Calculated properties

According to DFT-PBEsol, CaZn3O4 in Pm (remark: doubtful: it includes the strain energy of another functional's geometry) has a formation energy per atom of -1.77 eV per atom.

According to DFT (r2SCAN), SnCs4O4 in C2/c, #15 (remark: doubtful: it includes the strain energy of another functional's geometry) has a formation energy per atom of -1.62 eV per atom.

At the PET-OMat-S (machine-learned potential) level, Ta2MoSi6 in C222 shows a formation energy per atom of -0.46 eV per atom.

At the DFT-PBEsol level, AgCuCl2 in P-4m2, #115 shows a formation energy per atom of -0.40 eV per atom.

According to DFT-PBE, CdNaP in P6_3mc, #186 (remark: doubtful: it includes the strain energy of another functional's geometry) has a formation energy per atom of -0.28 eV per atom.

At the PET-MAD-S 1.6 (machine-learned potential) level, Zr3GeSi2N8 in Pm, #6 shows a formation energy per atom of -1.13 eV per atom.

At the DFT-PBE level, AlIn5Sb6 in Cm, #8 shows a formation energy per atom of -0.12 eV per atom.

At the DFT-PBE level, Mn2CuAgAs2 in Pm, #6 shows a formation energy per atom of 0.00 eV per atom.

At the DFT-PBE level, In2GeSiO7 in C2/m (C2/m order with 0% unlike pairs) shows a formation energy per atom of -1.93 eV per atom.

According to DFT-PBEsol, InCuOTe in Pmm2 has a formation energy per atom of -0.43 eV per atom.

According to DFT-PBEsol, Sn2W in P6_222, #180 has a formation energy per atom of 0.41 eV per atom.

According to DFT-PBE, InAl2P3 in I-4m2 (remark: doubtful: it includes the strain energy of another functional's geometry) has a formation energy per atom of -0.49 eV per atom.

According to DFT (r2SCAN), rhombohedral AlBiO3 in R3c, #161 has a formation energy per atom of -2.32 eV per atom.

At the MACE-MPA-0 (machine-learned potential) level, YCsO2 in P6_3/mmc, #194 shows a formation energy per atom of -2.75 eV per atom.

According to DFT (r2SCAN), Ti2HfO6 in C2, #5 (remark: doubtful: it includes the strain energy of another functional's geometry) has a formation energy per atom of -3.30 eV per atom.

At the SevenNet-l3i5+D3(BJ) (machine-learned potential) level, ordered In0.5Ga0.5Te in P6_3mc, #186 shows a formation energy per atom of -0.27 eV per atom.